First-principles data

| crystal | symmetry | system | functional | remark | result |
|---|---|---|---|---|---|
| AlH(CH₃)₂(g) + CH₃CH(CH₃)OH(g) → AlH(CH₃CH(CH₃)O)(CH₃)(g) + CH₄(g) | - | - | transition-state theory with Eckart tunneling on r²SCAN-D4//ωB97X-D3(BJ) | the same calculation in ωB97M-V missed its lab check on rates; overstated, as the saddle lies below the reactants | log₁₀[k_∞(100 °C)/(cm³ molec⁻¹ s⁻¹)] -10.1; log₁₀[k_∞(200 °C)/(cm³ molec⁻¹ s⁻¹)] -11.1; log₁₀[k_∞(300 °C)/(cm³ molec⁻¹ s⁻¹)] -11.8; log₁₀[k_∞(400 °C)/(cm³ molec⁻¹ s⁻¹)] -12.3 |
| amorphous HfO₂ slab bearing 6.7 OH per square nanometer of surface | - | band of the O-H stretch of weakly hydrogen-bonded OH bonded to two Hf (the lower in wavenumber of 2 such; one mode per cell) at the reacting site before the step O-HfCl3* + H2O → O-HfCl2(OH)* + HCl (earlier: HfCl4 binds at O-H and loses Cl as HCl), 1.2 nm² cell | r²SCAN+rVV10 | such values missed their lab check in r2SCAN+rVV10; one small patch, and a learned potential made the glass; rough for a hydrogen-bonded group | fundamental frequency in the Morse oscillator model 3469 cm^-1 |
| low quartz SiO₂(101̄0) with 7.6 vicinal silanols per square nanometre | - | etch step (*O)3Si(OH) + HF(g) + HF(g) → (*O)2SiF(OH) + *OH + HF(g) (HF breaking the Si-O back bond, with a second HF as the proton's relay), 1.31 nm² cell | HSE06-D3(BJ)//r²SCAN+rVV10 with a ωB97M-V cluster correction | r2SCAN+rVV10 missed its lab check on barriers | ΔE‡ relative to the adsorbed reactants 1.97 eV; transition-state energy relative to the separated reactants 0.87 eV; reverse barrier from an intermediate 0.37 eV |
| gas-phase reaction of the precursor Ir(hfac)(CO) with the co-reactant CH₃CH₂I, giving Ir(C₂H₅)(hfac)I(CO) by oxidative addition | - | hfac: hexafluoroacetylacetonate | ωB97M-V//ωB97X-D3(BJ) | this method missed its lab check on transition metals' reaction enthalpies | ΔH of reaction at 298 K -236.0 kJ mol⁻¹; Δ_rG(100 °C, 1 bar) -165.2 kJ mol⁻¹; Δ_rG(200 °C, 1 bar) -145.3 kJ mol⁻¹; Δ_rG(300 °C, 1 bar) -125.5 kJ mol⁻¹; Δ_rG(400 °C, 1 bar) -105.8 kJ mol⁻¹ |
| amorphous InGaZnO_x (In/Ga/Zn molar ratio 10/1/1) | - | O atom (bonded to 3 In and 1 Zn; to 4 In without the defect; 3.85 Å from the defect) at interstitial H (charge +1; as a hydroxyl; nearest metals Zn at 2.5 Å, In at 2.8 Å, In at 2.9 Å, In at 3.0 Å and In at 3.0 Å) | r2SCAN meta-GGA | such values missed their lab check; a learned potential made the glass; the structure isn't a minimum in HSE06; includes a lasting rearrangement of the glass | ¹⁷O QCC (C_Q) -2.08 MHz; quadrupole asymmetry parameter η 0.45 |
| NO adsorbed on Mo(110) precovered with 2.3 (Cp) per nm² | - | 1.75 nm² cell | r²SCAN+rVV10//rev-vdW-DF2 | the same calculation in rev-vdW-DF2 missed its lab check on clean surfaces; the clean surface's cell may differ in width | adsorption energy difference from the bare surface (positive if weaker) -0.17 eV |
| BH₂ on the hfac-covered Rh(211) surface (1.7 hfac nm⁻²) | - | 1.78 nm² cell, hfac: hexafluoroacetylacetonate | rev-vdW-DF2 | this method missed its lab check on clean surfaces; the layer has a lower arrangement that the search missed; the search may have missed a lower arrangement of the layer; the clean surface's cell may differ in width | adsorption energy difference from the bare surface (positive if weaker) 0.10 eV |
| GaF₃(011̄2) with a single GaF₃ unit added | - | ligand transfer F* + SiCl4 → Cl* + SiFCl3, which hands Cl to the added Ga atom (originally bonded to 6 F), 2.01 nm² cell | rev-vdW-DF2//r²SCAN+rVV10 | r2SCAN+rVV10 missed its lab check on barriers; the barrier may be largely the molecule's release from another site | intrinsic barrier from the adsorbed state 0.68 eV; transition-state energy relative to the separated reactants 0.16 eV; backward barrier from the adsorbed product state 0.29 eV |
| amorphous InGaZnO_x (In/Ga/Zn molar ratio 2/1/2) | - | O atom (bonded to 2 In and 2 Zn at 1.93 to 2.25 Å), defect-free, quenched sample 6 | HSE06 on r²SCAN geometries | such values missed their lab check; a learned potential made the glass | ¹⁷O QCC (C_Q) 2.15 MHz |
| one V atom on a free-standing trigonal-prismatic (1H) MoSe₂ monolayer with two adjacent Se top-bottom pairs missing | - | where it lands | r²SCAN+rVV10 | this method missed its lab check | d_⊥ from the sheet mid-plane 1.56 Å |
| ordered Mg₀.₅Zn₀.₅Se | P4̄m2 | W(Zn) defect, an ordered alloy, in the growth that favours it most, with chemical potentials relative to the elements of 0 eV for W and -0.74 eV for Zn | r²SCAN+rVV10 with HSE06 band edges | not checked against measurements | formation energy in the +2 charge state with the Fermi level at the valence band maximum 0.59 eV; formation energy in the +1 charge state with the Fermi level at the valence band maximum 2.01 eV; formation energy in the 0 charge state with the Fermi level at the valence band maximum 4.15 eV; formation energy in the -1 charge state with the Fermi level at the valence band maximum 6.85 eV; formation energy in the -2 charge state with the Fermi level at the valence band maximum 10.10 eV; midgap formation energy 3.48 eV |
| Si(100)-(2×1), with one NH2 and one H on each dimer, and every NH2 on the same side of the row | - | N atom (bonded to 3 Si of the surface) of reacted NF3 (split into N (on Si) and 3 × F (on Si)), coverage 0.85 per nm² | r²SCAN on r²SCAN+rVV10 geometries | other products may be lower | ground-state q_Bader(N) -2.28 e; QTAIM charge of N in the presence of the core hole, including the hole's charge -1.74 e; core-hole-induced increase in the adsorbate's Bader electron count (overestimates CT) 0.44 |
| amorphous Si₂N₂O terminated with 1.7 NH₂, 3.4 OH and 3.4 NH per nm² | - | O atom (in C2HF3O2; bonded to C, and to Si of the surface) of reacted CF3COOH (inserted into a surface Si-N bond), coverage 0.85 per nm² | HSE06 ΔSCF on r²SCAN+rVV10 geometries | its lab check passed, but had no case like this; one small patch, and a learned potential made the glass; the surface is metastable, as it has a lower form; other products may be lower | binding energy E_b of the oxygen 1s level with respect to the vacuum level of the surface without adsorbates (calibrated to one measured line) 537.55 eV; oxygen 1s core-electron binding energy shift (ΔCEBE) from the same level in the substrate 1.23 eV |
| V_O near the a-HfO₂/1L-WSe₂ interface | - | 2.0 Å into the amorphous HfO2 from interface 1, at a site bonded to 3 Hf, Fermi level at the VBM of monolayer WSe2, against O2 molecules | HSE06+D3(BJ) | one site in one model; the defect moves or rebonds away from this site; includes a wider rearrangement of the stack; a lower structure may be missing; not checked against measurements | formation energy (q = +2) 3.02 eV |
| GaN with Si₃N₄ films on its polar faces | - | N atom (bonded to 3 Si at 1.66 to 1.73 Å; 2.3 Å from the defect's centre; 3.9 Å into the amorphous Si3N4 from the interface at the N face (000-1) of GaN) at an N vacancy (charge -1; 4.0 Å into the amorphous Si3N4 from the interface at the N face (000-1) of GaN) in a stack | HSE06 ΔSCF | atoms' shifts narrowly missed their lab check; one small model of the interface; a bond of the stack has broken | N 1s chemical shift relative to the same atom in the absence of the defect -0.56 eV |
| Si at the Σ11 (332)[1-10] symmetric tilt grain boundary in bcc W | - | most stable site, one solute atom per 0.94 nm² | r2SCAN meta-GGA | - | minimum Si-W distance from the solute 2.52 Å; Q_Bader(Si solute) -0.54 e; silicon solute atomic volume from Voronoi analysis 15.2 Å³ |
| one Br atom on free-standing monolayer 1H-MoS2 with O in place of one S of the upper face | - | - | transition-state theory on RPBE-D3(0) on r²SCAN+rVV10 geometries | not checked against measurements; bonds of the sheet break open; new bonds form within the sheet; the atom probably desorbs more easily than it passes; rough, by a factor of ten or more; no tunnelling | log10 of the rate of crossing the barrier through the sheet in s⁻¹, from where it lands from above, 25 °C -134.5; log10 of the rate of crossing the barrier through the sheet in s⁻¹, from where it lands from above, 400 °C -53.4 |
| amorphous InGaZnO_x (In/Ga/Zn molar ratio 1/3/6) | - | Zn atom (with a share of the trapped electrons; neighbours O at 1.98, 2.09 and 2.12 Å; nearest metal Zn at 2.55 Å; 1.58 Å from the defect) at an O vacancy (charge 0; the missing O was bonded to 1 In, 1 Ga and 2 Zn; nearest metals Zn at 1.6 Å, Zn at 1.7 Å, In at 2.2 Å, Ga at 2.4 Å and Zn at 2.8 Å) | r2SCAN meta-GGA | not checked against measurements; a learned potential made the glass; with the core hole its sign may differ | Zn 1s BE shift (initial state only) vs. mean Zn BE of the defect-free film 0.65 eV; initial-state chemical shift of the Zn 1s XPS binding energy from the same atom's defect-free value 0.70 eV |
| W(CO)₆ adsorption complex on clean Al(111) | - | coverage 0.91 per nm², reacted: split into WC6O5 (on Al) and O (on Al), 1 C-O bond opened | rev-vdW-DF2 | the same calculation in r2SCAN+rVV10 missed its lab check; other products may be lower | reactive adsorption energy from the gas (negative if exothermic) -3.00 eV |
| orthorhombic YF3 | Pnma | interstitial P | r²SCAN with HSE06 band edges | a lower state may be missing; an unsure finite-size correction | zero-phonon energy for hole capture at a centre of charge +2 5.15 eV; relaxation energy E_rel (hole capture, initial charge +2) 3.45 eV; average phonon energy for hole capture in charge state +2 31 meV; lower limit of the Huang-Rhys parameter for hole capture at q = +2 109.9; classical hole capture barrier (q = +2) 0.21 eV; PL band width W(300 K) for hole capture by the +2 state 1.05 eV |
| 4H-SiC | - | (B(Si)–Sc(Si)) defect complex, 4H polytype, charge 0, C1 symmetry | RPBE at r²SCAN's lattice | - | ⟨d(B–C)⟩ over 2 C neighbors of the defect B 1.640 Å |
| restructured bare (0001) surface of β-Si₃N₄ following adsorption of 12.0 hydrogen atoms per square nanometer | - | removal of one surface atom as NH3(g), 1.50 nm² cell | RPBE//r²SCAN+rVV10 | not checked against measurements; a rebuilt layer, which a real surface needn't reach; an upper bound | removal energy at the easiest site found, with any ligands taken from the surface 4.15 eV |
| Si vacancy with 2 added H atoms near the Si₃N₄/Si(001) interface | - | 1.2 Å into the Si from interface 1 | r2SCAN meta-GGA | one site in one model; includes a wider rearrangement of the stack; its rebonding leaves an atom further out short of a bond; not checked against measurements | energy released on binding 2 free H atoms at constant charge 0 6.42 eV; binding energy w.r.t. 2 gas-phase H atoms (positive when bound), Fermi level at the valence band edge of Si 6.42 eV |
| S at the site of a nitrogen dangling bond with two Al neighbours and one Ga neighbour, near a SiO₂–polar Al₀.₂₅Ga₀.₇₅N interface | - | 1.0 Å into the Al0.25Ga0.75N from interface 2, the N face, (000-1), of Al0.25Ga0.75N against SiO2 | HISS | one site in one model; the defect moves or rebonds away from this site; the same calculation in HSE06 missed its lab check | ε(+2/+1) − E_VBM, Al₀.₂₅Ga₀.₇₅N 0.23 eV |